ωB97M-V//ωB97X-D3(BJ) gives loss of a neutral O atom from gaseous SnO⁻ to give Sn⁻ (remark: not checked against measurements) a dissociation energy at 0 K of 4.78 eV.
RPBE on r2SCAN+rVV10 geometries predicts that lone Al atom on a substrate-free pristine hexagonal bilayer SiO2 membrane (remark: not checked against measurements) has a barrier to pass through the sheet from where it lands of 1.55 eV.
CCSD(T)//ωB97X-D3(BJ) gives the gas-phase ion-pair formation e⁻ + CF3CHO → CF2CHO⁺ + F⁻ + e⁻ (parent molecule: trifluoroacetaldehyde) (remark: not checked against measurements) a thermochemical threshold energy at 0 K of 10.69 eV.
r2SCAN meta-GGA predicts that an unsupported (100) film with a thickness of 1.16 nm, made of cubic niobium metal (Nb) in Im-3m, #229 (7 atomic layers, 300 K, current along [001], by projection on atomic spheres) has a share of the ballistic conductance (layer 1 from the top) of 15.6 %, a share of the ballistic conductance (layer 2 from the top) of 11.2 %, a share of the ballistic conductance (layer 3 from the top) of 13.5 % and a share of the ballistic conductance (layer 4 from the top) of 19.6 %.
r2SCAN + transition-state theory predicts that H interstitial in amorphous In-Ga-Zn-O (In:Ga:Zn = 2:1:2) (161-atom sample no. 3) (remark: a learned potential made the glass; the activation energy is too high, to judge by measurements) has a log10 of the defect's diffusivity in cm²/s (charge +1, at 100 °C) of -15.4, a log10 of the defect's diffusivity in cm²/s (charge +1, at 200 °C) of -12.7, a log10 of the defect's diffusivity in cm²/s (charge +1, at 300 °C) of -10.9 and a log10 of the defect's diffusivity in cm²/s (charge +1, at 400 °C) of -9.7.
r2SCAN meta-GGA gives magnesium hopping between interstitial positions in cubic boron nitride (BN) in F-43m, #216 (path: the lowest for long-range travel, charge +2) (remark: not checked against measurements) a lowest principal value of the saddle's elastic dipole less the ground state's orientation average (positive if it expands the crystal) of -19.6 eV, a middle principal value of the saddle's elastic dipole less the ground state's orientation average (positive if it expands the crystal) of 23.0 eV and a highest principal value of the saddle's elastic dipole less the ground state's orientation average (positive if it expands the crystal) of 23.0 eV.
B2GP-PLYP-D3(BJ)//ωB97X-D3(BJ) predicts that the gas-phase dissociative electron attachment e⁻ + Ni(EtCp)2 → Ni(EtCp) + EtCp⁻ (remark: not checked against measurements) has a thermochemical threshold energy at 0 K of 1.36 eV.
scalar-relativistic r2SCAN gives a two-atom system of uncharged H and Br in free space (lowest electronic state found, spin-unrestricted) an expectation value of S² (0.05 Å apart) of 0.00, an expectation value of S² (0.07 Å apart) of 0.00, an expectation value of S² (0.1 Å apart) of 0.00, an expectation value of S² (0.125 Å apart) of 0.00, an expectation value of S² (0.15 Å apart) of 0.00 and an expectation value of S² (0.2 Å apart) of 0.00.
ωB97M-V//ωB97X-D3(BJ) predicts that the gas-phase dissociation Si(iBu)F3 → SiF3 + iBu (remark: not checked against measurements) has a bond dissociation energy at 0 K of 4.30 eV.
HSE06 hybrid DFT predicts that an interstitial iridium atom (Ir_i) in silicon (Si) (in its lowest form at each charge) has a change in formation energy at a hydrostatic volume change of -1.5% (charge 0) of 109 meV, a change in formation energy at a hydrostatic volume change of +1.5% (charge 0) of -105 meV, a change in formation energy at -2% biaxial strain in the (001) plane in the most favourable orientation (charge 0) of 112 meV, a change in formation energy at +2% biaxial strain in the (001) plane in the most favourable orientation (charge 0) of -216 meV, a change in formation energy at -1% strain under uniaxial stress along [110] in the most favourable orientation (charge 0) of 13 meV and a change in formation energy at +1% strain under uniaxial stress along [110] in the most favourable orientation (charge 0) of -69 meV.
rev-vdW-DF2 predicts that F2 on TiN(111) terminated by a complete O layer in the following N positions, with H on one third of the O (coverage 1.08 per nm², reacted: split into 2 × F (on Ti), 1 F-F bond opened) (remark: not checked against measurements; an idealized termination) has a reactive adsorption energy from the gas (negative if exothermic) of -7.55 eV.
HISS predicts that N on O's site in amorphous In2O3 (Fermi level at the conduction band minimum, against ½N2 and ½O2) (remark: a learned potential made the glass; not checked against measurements, and a related check on crystals missed) has a standard deviation over sites of the formation energy (charge +1) of 0.46 eV and a standard deviation over sites of the formation energy (charge -1) of 0.29 eV.
r2SCAN+rVV10 gives the etch step (*O)2SiF2 + H2O(g) → (*O)SiF2(OH) + *OH (H2O breaking the Si-O back bond; once the site has reacted with 1 HF) on α-cristobalite SiO2(101) surface with a coverage of 4.9 F/nm² (1.63 nm² cell) a highest occupied level of the slab (before the step, relative to vacuum) of -9.26 eV, a lowest unoccupied level of the slab (before the step, relative to vacuum) of -2.27 eV and a change in the cell's outward dipole (at the transition state, from the surface before the step) of -0.04 e Å.
LAK on r2SCAN geometries predicts that an O atom (bonded to 1 In and 2 Ga; 2.92 Å from the defect) at an O vacancy holding two H (charge 0; as two H on metals; the missing O was bonded to 2 In and 2 Zn; nearest metals Zn at 1.8 Å, Zn at 2.0 Å, In at 2.2 Å, Ga at 3.4 Å and Ga at 3.5 Å) in amorphous InGaZnO4 (cooled at 270 K/ps) (remark: such values missed their lab check; a learned potential made the glass; includes a lasting rearrangement of the glass) has a quadrupole coupling C_Q of ¹⁷O of 4.26 MHz.
LAK + Boltzmann transport with a constant mean free path gives cubic LiRhIn2 in Fm-3m, #225 (r2SCAN structure) (remark: the same calculation in r2SCAN missed its lab check) an ordinary weak-field Hall coefficient at 295 K (negative if electron-like) of 0.800 ×10⁻¹⁰ m³/C.
harmonic transition-state theory on RPBE//rev-vdW-DF2 gives the H-transfer step from adsorbed CH3CH2CH2CH3 to the W(110) surface, CH3CH2CH2CH3* → CH3CH2CH2CH2* + H* a log10 of the backward rate constant in s⁻¹ (300 °C, per site at unit coverages) of 1.5 and a log10 of the reaction probability per collision from the gas (300 °C) of -13.3.
r2SCAN+rVV10 predicts that ZrCl4 adsorbed on bare NiSi(010), in the setting Pnma, whose b is the shortest axis (coverage 0.89 per nm², intact) (remark: the thin slab distorts; the surface is metastable, as it has a lower form; a bond of the surface opens) has a net Bader charge on the adsorbate of -0.50 e and a work function change on adsorption of 0.20 eV.
r2SCAN meta-GGA predicts that an O atom (neighbours Ga at 1.88 Å (which has 5 O), Ga at 1.89 Å (4 O), Ga at 1.90 Å (4 O); 3.65 Å from the defect) at an O vacancy holding one H (charge +1; as H on metal; the missing O was bonded to 2 Ga and 1 Zn; nearest metals Ga at 1.9 Å, Ga at 2.0 Å, Ga at 3.2 Å, Ga at 3.3 Å and Zn at 3.5 Å) in amorphous Ga-Zn mixed oxide with a molar Ga-to-Zn ratio of 5:1 (remark: such values missed their lab check; a learned potential made the glass) has a quadrupole coupling C_Q of ¹⁷O of 4.74 MHz and a field-gradient asymmetry η of 0.74.
ωB97M-V//ωB97X-D3(BJ) gives the gas-phase silylation Ir(acac)(CO)2 + SiHCl3 → Ir(SiCl3)(CO)2 + Hacac (Hacac: acetylacetone (enol), acac: acetylacetonate) (remark: not checked against measurements) a transition-state enthalpy at 298 K (relative to the separated reactants, singlet path, step 1 of 2) of 52.6 kJ/mol.
DD-PBE0 on HSE06 geometries predicts that the fluorine–phosphorus complex (F_i–P_N) in gallium(III) nitride (GaN) (charge 0, spin 1/2, about Cs symmetry, nucleus: Ga with 3 N at 1.91 to 1.93 Å and 1 P at 2.27 Å, 2.27 Å from the atom with the most spin) (remark: this charge is never the stable one) has a quadrupole coupling eQVzz/h of ⁶⁹Ga of 35.1 MHz and a net spin on the atom (in its Voronoi cell) of 0.119 electrons.
r2SCAN meta-GGA predicts that S at the Σ17 (410)[001] symmetric tilt grain boundary in fcc Cu (substituting for Cu 1.1 Å from the boundary plane, one solute atom per 0.79 nm²) (remark: this method missed its lab check) has a segregation energy from a substitutional site in bulk Cu (negative if bound) of -1.04 eV.
DFT (PBEsol) gives wurtzite AlN co-doped with Ca (8.33% of cation sites) and Hf (8.33% of cation sites) ((0001) film at +2% biaxial strain, one quasi-random Al40Ca4Hf4N48 cell) (remark: the same calculation in HSE06 missed its lab check) a theoretical band gap (counting any defect levels) of 2.51 eV.
transition-state theory on HSE06-D3(BJ)//r2SCAN+rVV10 predicts that the reaction O-H* + Mo(NMe2)4 → O-Mo(NMe2)3* + HNMe2 (Mo(NMe2)4 = tetrakis(dimethylamido)molybdenum) on a-Al2O3 (7.2 OH/nm²) (1.11 nm² cell, gas at 10 Pa) (remark: r2SCAN+rVV10 missed its lab check on sticking probabilities; a lower path may exist; a lower, reacted state exists; a structure isn't fully relaxed; one patch of a glass that a learned potential made; the slab has a lower form) has a log10 of the net rate per site in s⁻¹, ignoring competing reactions (150 °C) of 4.2, a log10 of the net rate per site in s⁻¹, ignoring competing reactions (250 °C) of 4.1, a log10 of the net rate per site in s⁻¹, ignoring competing reactions (350 °C) of 3.2 and a log10 of the net rate per site in s⁻¹, ignoring competing reactions (450 °C) of 2.1.
r2SCAN+rVV10 on r2SCAN geometries gives an extra Ru atom in amorphous Zn2SiO4 (charge 0, mean over cells) (remark: not checked against measurements; a learned potential made the glass; charge or spin leaves the guest in some cells; an electronic state is unsure; may be too low, as a lower state was found) a barrier to migrate 10 Å from its lowest site of 2.73 eV.
optB88-vdW//rev-vdW-DF2 gives the Si-terminated TiSi(210) slab with Si3H8 adsorbed (bulk axes b < c < a) (remark: the same calculation in rev-vdW-DF2 missed its lab check; an adsorbate has partly split) an adsorption energy (negative if bound) of -2.22 eV and a formation energy (against SiH4(g) and H2(g)) of -2.03 eV.
optB88-vdW//r2SCAN+rVV10 predicts that the reaction Cl* + B2H6 → H* + B2H5Cl on 2×1 reconstruction of the Si0.5Ge0.5 (100) surface terminated with one chlorine per dimerized atom (1.22 nm² cell) (remark: not checked against measurements; one random arrangement of the alloy) has a reaction energy (from the separated reactants to the adsorbed products) of 0.15 eV, a reaction energy (from the separated reactants to the separated products) of 0.30 eV and a desorption energy of the gaseous product of 0.15 eV.
r2SCAN-D4//PBE0-D3(BJ) predicts that the gas-phase reaction TaEt2 → TaEt + Et has a bond dissociation enthalpy at 298 K of 296.4 kJ/mol.
DD-PBE0 on HSE06 geometries predicts that an interstitial carbon atom (C_i) in m-zirconium dioxide (charge +1, spin 1/2, about C1 symmetry, nucleus: Zr with 7 O at 2.07 to 2.37 Å and 1 C at 2.34 Å, 2.34 Å from the atom with the most spin) (remark: this charge is never the stable one; the isotropic part is numerically unsure by about 3 MHz; the isotropic part lacks core polarization) has an isotropic ⁹¹Zr hyperfine coupling a of 9.38 MHz.
r2SCAN+rVV10 gives polar orthorhombic (Pca2_1) ZrO2, Ga on 3.12% of cation sites, Sc on 3.12% of cation sites, compensating O vacancies on 1.56% of O sites (stress-free, one quasi-random Zr30GaScO63 cell, uniform polarization reversal with oxygen crossing the cation planes, through Pbcm) (remark: this method missed its lab check; real films switch at far lower fields) an intrinsic coercive field from the path's steepest slope (forward) of 13.3 MV/cm and an intrinsic coercive field from the path's steepest slope (backward) of 13.1 MV/cm.
ωB97M-V/C-PCM//B3LYP-D4 predicts that Si–Si scission by HF2⁻(aq) at SiF-Si in the Si(100) cluster model (dimer backbond, H-terminated Si9 cage) (3 further explicit waters, etchant at 1 mol/L, associative path) (remark: this method missed its lab check; the change with temperature is unreliable; rough, as its top isn't a saddle; B3LYP-D4 and ωB97M-V disagree, so the saddle may be misplaced) has a log10 of the Eyring rate per bond in s⁻¹ (80 °C, 1 mol/L of etchant) of 1.6.
HSE06 on r2SCAN geometries gives an O atom (bonded to 3 In and 1 Zn; 3.59 Å from the defect) at an O vacancy holding one H (charge +1; as H on metal; the missing O was bonded to 3 In and 1 Zn; nearest metals Zn at 2.2 Å, In at 2.2 Å, In at 2.3 Å, In at 2.3 Å and Zn at 3.4 Å) in amorphous In-Zn mixed oxide with a molar In-to-Zn ratio of 2:1 (remark: such values missed their lab check; a learned potential made the glass) a quadrupole coupling C_Q of ¹⁷O of 3.51 MHz.
HSE06 hybrid DFT gives a Hf atom (bonded to 1 H at 2.00 Å and 7 O at 2.06 to 2.31 Å; bonded to the added H; 4.1 Å into the monoclinic HfO2 from the interface) at interstitial H (charge -1; 4.5 Å into the monoclinic HfO2 from the interface) in a stack of m-HfO2(001) on a-SiO2 (remark: one small model of the interface) an intrinsic-atomic-orbital (IAO) charge of Hf (ground state) of 1.44 e.